Computed values

| Compound | Space group | System | Method | Result |
|---|---|---|---|---|
| GaAlN2 | C222 | under -0.5% of biaxial strain in the (110) plane ({100} on the underlying cubic axes) | PBE | calculated largest eigenvalue gap in the neighborhood of the Fermi level 2.673 eV; calculated HOMO-LUMO gap 2.673 eV |
| Nb₃W₃C₅ | Cm | - | r²SCAN | mean atomic volume 11.7 Å³ per atom |
| Cd₃SSeTe (010) | Cm | 8.8 Å slab | LDA | calculated smallest direct gap 1.281 eV |
| TiSi | Cmmm | tantalum atom occupying a titanium lattice site (Ta(Ti)), on 1 of 16 sublattice sites | r²SCAN | a 3.618 Å; cell length b 4.224 Å; cell parameter along the c axis 3.798 Å; average distance from the impurity site to the 12 nearest atoms 2.770 Å; per-atom volume change ΔV/V_0 0.589 % |
| ThRu3B2 | P6/mmm | neutral Ru vacancy, 36-atom cell | PBEsol | N(E) within ~0.4 eV of E_F 0.661 states/eV per atom |
| Hf3TiO8 | I-42m | - | PBEsol | a 4.985 Å; cell parameter along the c axis 10.29 Å |
| Si₄GeC₃ | P4̄3m | neutral carbon vacancy defect (Vac(C)), pure-element reservoirs, 32-atom supercell | PET-OMAD-S (machine-learned potential) | formation energy -0.71 eV |
| KGeI₃ | R3m | - | LDA | mean atomic volume 39.6 Å³ per atom |